Computed values

Formula, Space group, System, measured, Method, Remark, Result
Zn2SSe, P3m1, -, -, GGA-PBE, -, ΔHf -0.74 eV atom⁻¹
tetragonal Pb3S2Se, I4/mmm, "neutral vacant sulfur site, 30-atom cell", -, GGA-PBEsol, -, average outward displacement of the defect's nearest neighbors -0.077 Å; largest host-atom relaxation distance 0.395 Å
Al6PSb5, Pm, -, -, r²SCAN, -, ΔHf -0.30 eV atom⁻¹
defect chalcopyrite zinc gallium telluride, -, "substitutional indium on the gallium site (site 1 of 2), 1 in 10", -, GGA-PBE, doubtful, ΔE_sub 0.07 eV
β-quartz germanium oxide, -, -, GeO2 (phase not stated): formation enthalpy = -580 kJ/mol (298 K), SevenNet-0+D3(BJ) (machine-learned potential), -, ΔHf -1.62 eV atom⁻¹
Pb5Sb, R32, "neutral Pb-on-Sb antisite, 24-atom cell, Pb-rich", -, GGA-PBEsol, -, ΔEf -0.01 eV
tetragonal calcium zinc bismuth fluoride CaZnBiF, P4/nmm, "(100) surface plane, 8.4 Å film", -, r²SCAN, -, calculated energy gap 0.36 eV
wurtzite mercuric sulfide, -, "(11-20) surface plane, 8.3 Å film", HgS (phase not stated): ionisation energy = 5.9 eV (photoelectric threshold), GGA-PBEsol, -, ionisation energy 5.71 eV
rhombohedral BiSbSeTe2, R3m, "2D slab, 2 layers", -, r2SCAN+D3(BJ), doubtful, EA 4.34 eV
WSe2 (tungsten diselenide), -, "substitutional vanadium on the tungsten site in a sheet, 1 in 12", -, GGA-PBE, doubtful: it includes the strain energy of another functional's geometry, ΔE_sub -0.27 eV
tetragonal intermetallic LaHg, P4/mmm, "substitutional zinc on the mercury site, under +3% of biaxial strain in the (001) plane, 1 in 16", -, GGA-PBEsol, -, unit-cell parameter a 3.957 Å; cell parameter along the c axis 3.650 Å; mean dopant–neighbour distance over the 14 closest atoms 3.527 Å; ΔV_atom/V_atom -0.461 %
Li5CuCl6, P3m1, "Na substituting for Li (site 2 of 5), 1 in 15", -, LDA, -, calculated largest energy gap near the Fermi level 1.949 eV; calculated electronic gap between occupied and empty levels 1.949 eV